DFT (r2SCAN) run on TaRu8Rh19 in P3m1 finished: formation energy = -0.08 eV/atom
DFT (r2SCAN) run on gamma-CaP2O6 in Cc finished: incompressibility = 66 GPa
r²SCAN+rVV10 run on ZnTcO3F3 in R3, (11-20)-oriented surface finished: electron affinity at the semilocal level = 6.41 eV, semilocal ionization energy = 9.10 eV
DFT (r2SCAN) run on Tl4Al6SiO13 in I-4c2 finished: shear modulus = 24 GPa, Young's modulus = 60 GPa
DFT (r2SCAN) run on Cu3TaSeS3 in R3m, (10-11)-oriented surface (remark: may be polar) finished: surface energy per unit area = 0.69 J/m^2
DFT (r2SCAN) run on Ba2RuO6 in Fm-3m finished: density = 5.78 g/cm3, decomposition energy (negative if stable) = 127 meV/atom, atomization energy per atom = 4.85 eV/atom
r²SCAN+U run on alpha-Al2O3 in R-3c, (01-15) surface finished: surface energy per unit area = 2.26 J/m^2 [measured: Al2O3 (R-3c): mean surface energy 1 J/m² (from equilibrium with liquid nickel, sessile drop)]
DFT (r2SCAN) run on Ca3In2P4 in C2/c finished: volume = 25.1 Å³/atom
HSE06, as a correction to r²SCAN+rVV10 run on PbSi2O6 in P-31m, (10-11)-oriented surface (remark: about 0.8 eV less on a face of like energy) finished: IP (HSE06) = 9.06 eV, electron affinity χ of the lowest-energy surface calculated with HSE06 = 6.32 eV
r²SCAN+rVV10 run on Ca2O(O2) in P2/c finished: volume = 12.9 Å³/atom
DFT (r2SCAN) run on Sc11Tl2B20 in P-6m2 finished: volume = 11.3 Å³/atom
DFT (r2SCAN) run on Li5Hf13N16 in P2/m finished: formation energy = -1.71 eV/atom